## CsIrZnH6 (space group P312)
r²SCAN shifted to the HSE06 gap results
onset of direct absorption at 1 per μm: 4.10 eV
calculated onset above band gap: 0.31 eV
onset of direct absorption at 10 per μm: 4.32 eV
direct absorption at 589 nm: 0.00 per μm
efficiency of an ideal solar cell 0.5 μm thick by direct absorption: 0.0 %

## Sc4Zr3O12 (space group No. 1)
r²SCAN shifted to the HSE06 gap results
onset of direct absorption at 1 per μm: 5.90 eV
calculated onset above band gap: 0.14 eV
onset of direct absorption at 10 per μm: 6.16 eV
direct absorption at 589 nm: 0.00 per μm
efficiency of an ideal solar cell 0.5 μm thick by direct absorption: 0.0 %